{"compound": "orthorhombic Ta2NbC3", "space_group": "Cmmm, orthorhombic", "method": "SCAN", "density of states N(E) averaged over approximately E_F ± 0.4 eV [states/eV per atom]": 0.302}